gaseous tetrakis(dimethylamido)molybdenum (Mo(NMe2)4), Mo atom (bonded to 4 N), isolated molecule; r²SCAN+rVV10; Mo–N bond length: 1.94 Å